Computed values

At the r²SCAN+D4 level, Al₂GeSe₄ (P3̄m1) shows a calculated energy band gap of 1.5 eV.
According to r²SCAN+rVV10, the (0001) surface plane of SnSbSe₂S₂ (P3̄m1) has a workfunction of 5.3 eV.
At the LDA against the same mixture relaxed again level, orthorhombic PdSn (compare: mixture) shows an E(compound) − E(competing-phase mixture) in DFT-LDA of -42 meV/atom.
At the r2SCAN level, Hf₅InB₈Bi (P3m1) shows a volume per atom of 13 Å³ per atom.
According to r²SCAN+rVV10, cesium nickel germanide (Cs₂Ni₃₃Ge₁₅) (P3̄m1) has an exfoliation energy (E_exf) of 9.9 meV/Å².
According to r2SCAN, the (101̄2) surface plane of Ti₃GeN₂ (P6₃/mmc) has a workfunction of 3.5 eV.
According to r2SCAN, the (213̄1) surface plane of ReOs₃Ir₃ intermetallic (P6₃/m) has a surface energy γ of 3.4 J/m².
According to r2SCAN, Sc3Hf2Ga3 (P63/mcm) (no spin) has a mass per unit volume of 7.11 g/cm^3, an atomisation energy per atom of 4.70 eV per atom and a density of states at the Fermi energy of 0.868 per eV per atom.
At the r2SCAN level, the (101̄0) surface plane of Nd₆Mg₃GeSe₁₄ (P3) shows a surface energy γ of 0.6 J/m².
At the r2SCAN level, sodium strontium tantalum oxide (Na₃SrTaO₅) (P1̄) shows a volume per atom of 13 Å³ per atom.
According to r²SCAN+U, cobalt vanadium oxide (Co₃V₈O₂₄) (P1̄) has a bulk modulus K of 51 GPa.
According to HSE06, CsAs₂S₃ (Imm2) has a calculated Eg (direct) of 2.73 eV.
According to HSE06, indium hafnium oxide (In₄Hf₃O₁₂) (P1̄) has a calculated energy band gap of 4.3 eV.
At the r2SCAN level, the (021) surface plane of manganese iron boride (MnFe₂B) (Pnma) shows a surface energy γ of 2.6 J/m².
At the the study of doping limits (r²SCAN, against HSE06's band edges) level, KCu2PS4 (P3221) shows a Fermi-level limit for hole doping, measured upward from the top of the valence band of -0.08 eV and an n-type doping limit (E_CBM − EF) of 1.54 eV.
At the r2SCAN level, lanthanum yttrium germanide (La₃Y₂Ge₃) (P6₃/mcm) (remark: the magnetic order is undecided) shows a site magnetic moment (max.) of 0.23 μB, a net magnetization of 0.13 T, an absolute DOS spin polarization at EF of 16 % and an energy of the lowest non-ferromagnetic order relative to the ferromagnetic state of 3.5 meV per magnetic atom.
According to r2SCAN, barium iridate (BaIrO₃) (C2/c) has a ΔHf of -1.8 eV per atom.
According to r²SCAN+rVV10, sodium bismuth indium telluride (Na₂BiInTe₄) (R3̄m) has a bulk modulus K of 33 GPa.
At the r2SCAN level, the (111) surface plane of lithium zinc indium sulfide (LiZn₃InS₅) (P1) shows a surface energy γ of 0.6 J/m².
According to LDA, Mo5N6 (P63/mcm) has a bulk modulus K of 348 GPa.
According to r²SCAN+rVV10, the (112̄0) surface plane of MgAlSbSe (R3m) has a surface energy γ of 0.7 J/m².
At the HSE06 level, cubic perovskite RbPaO₃ shows a calculated Eg (direct) of 5.23 eV.
According to HSE06, indium gallium telluride (InGaTe₂) (Pbca) has a calculated energy band gap of 1.3 eV.
At the HSE06 level, K₃Ca₁₂Bi₄Se₃Br₉ (R32) shows a calculated energy band gap of 1.8 eV.